According to HSE12s+SOC, tetragonal SrHg4Ge3 (No. 123) has an average DOS within approximately ±0.2 eV of the Fermi level of 0.239 states/eV per atom. According to LDA, orthorhombic MgRuCuZn (No. 47) ((001) biaxial strain, ε∥ = +3.6%, ε⊥ = 0) has an average DOS within approximately ±0.2 eV of the Fermi level of 0.480 states/eV per atom, a Fermi velocity averaged over the Fermi surface of 3.949 10⁵ m/s, a strain energy Es of 34.84 meV/atom and a ⟨σ∥⟩ (tension positive) of 10.78 GPa. According to r²SCAN, hexagonal Mn2InN (No. 194) (remark: not the ground state) has an average DOS within approximately ±0.2 eV of the Fermi level of 0.620 states/eV per atom, a spin polarization P close to the Fermi level of -6.49 % and a highest spin moment of any atom of 2.421 μB. According to vdW-DF, PtLi5 (C2/m) has an average DOS within approximately ±0.2 eV of the Fermi level of 0.387 states/eV per atom. At the HISS level, orthorhombic Eu2MgZnAl6 (No. 21) (-1.5% equibiaxial strain in (100)) shows an average DOS within approximately ±0.2 eV of the Fermi level of 0.221 states/eV per atom, a spin polarization P close to the Fermi level of -2.32 %, a highest spin moment of any atom of 6.992 μB, a strain energy Es of 4.412 meV/atom and a ⟨σ∥⟩ (tension positive) of -2.175 GPa. At the LDA level, Ti2SiC MAX phase (remark: doubtful) shows an average DOS within approximately ±0.2 eV of the Fermi level of 0.378 states/eV per atom. According to r²SCAN, orthorhombic Co2Ni2Cu3 (No. 44) (-1.5% axial strain along [001] at fixed cross-section) has an average DOS within approximately ±0.2 eV of the Fermi level of 0.728 states/eV per atom, a spin polarization P close to the Fermi level of -60.35 %, a highest spin moment of any atom of 1.991 μB, a strain energy Es of 2.810 meV/atom and a uniaxial stress (tension positive) of -5.662 GPa. At the PBEsol level, Sc5Ag4Al (P4/mmm) (+1.5% biaxial strain in the (100) plane, other dimensions held) shows an average DOS within approximately ±0.2 eV of the Fermi level of 0.782 states/eV per atom, a strain energy Es of 4.777 meV/atom and a ⟨σ∥⟩ (tension positive) of 2.666 GPa.